DFT results

crystal, case, functional, remark, result
the reaction CH3C(C)C(C)CH2* → CH2C(C)C(C)CH2* + H* on Ru(10-15), -, rev-vdW-DF2, this method missed its lab check, activation energy from the adsorbed reactant 0.79 eV
the reaction Si2* → 2 Si* on Al-terminated RuAl(100), -, r2SCAN+rVV10//rev-vdW-DF2, the same calculation in rev-vdW-DF2 missed its lab check, activation energy from the adsorbed reactant 1.05 eV
reaction SiCl2CH3* → SiClCH3* + Cl* on Si-terminated ZrSi2(021) (axes c < a < b), -, RPBE//rev-vdW-DF2, "the barrier may be too low, as DFT didn't follow the whole path", activation energy from the adsorbed reactant 0.59 eV
reaction MoCpN(CO)2* → MoCpN(CO)* + CO* on Mo(110), -, rev-vdW-DF2, this method missed its lab check, activation energy from the adsorbed reactant 1.05 eV
CH3CH2CH* → CH3CH2C* + H* on the Si-terminated tetragonal MoSi2(112) surface, -, RPBE//rev-vdW-DF2, -, activation energy from the adsorbed reactant 0.83 eV
Al(N(CH3)2)2(Me-amd)* → Al(N(CH3)2)2* + Me-amd* on the Al/Rh-terminated RhAl(110) surface, "Me-amd: N,N'-dimethylacetamidinate", r2SCAN+rVV10//rev-vdW-DF2, "the same calculation in rev-vdW-DF2 missed its lab check; the barrier may be far too high, as the path may not begin at the reactant's lowest pose", activation energy from the adsorbed reactant 0.44 eV; transition-state energy relative to the gas-phase reactant -2.42 eV
"cleavage of chlorine from surface-bound Al(C2H5)Cl, with Al(C2H5) and Cl both staying adsorbed, on θ-CuAl2(001) terminated by aluminum", -, optB88-vdW//rev-vdW-DF2, the same calculation in rev-vdW-DF2 missed its lab check, activation energy from the adsorbed reactant 0.46 eV
elementary step N2H4* → 2NH2* on the W(110) surface, -, r2SCAN+rVV10//rev-vdW-DF2, the same calculation in rev-vdW-DF2 missed its lab check, activation energy from the adsorbed reactant 0.36 eV; transition-state energy relative to the gas-phase reactant -1.68 eV
elementary step Al(CH3CH(CH3)O)Cl* → CH3CH(CH3)O* + AlCl* on Al3Ti(110) (Al termination), -, optB88-vdW//rev-vdW-DF2, the same calculation in rev-vdW-DF2 missed its lab check; the saddle has no imaginary mode on a rigid slab, activation energy from the adsorbed reactant 0.73 eV
the reaction AlI4* → AlI3* + I* on Al-terminated γ-TiAl(110), -, r2SCAN+rVV10//rev-vdW-DF2, the same calculation in rev-vdW-DF2 missed its lab check; the slab's lower magnetic state isn't used; a reactant or product has no intact minimum, activation energy from the adsorbed reactant 0.05 eV
reaction TiCpNCl2* → TiCpCl2* + N* on N/Ti-terminated TiN(100), -, optB88-vdW//rev-vdW-DF2, the same calculation in rev-vdW-DF2 missed its lab check; DFT didn't follow the whole path, activation energy from the adsorbed reactant 2.04 eV
reaction CH3C(C)O* → CH3CC* + O* on Ru/Si-terminated CsCl-type RuSi(110), -, optB88-vdW//rev-vdW-DF2, "the same calculation in rev-vdW-DF2 missed its lab check; the barrier may be far too high, as the path may not begin at the reactant's lowest pose", activation energy from the adsorbed reactant 0.88 eV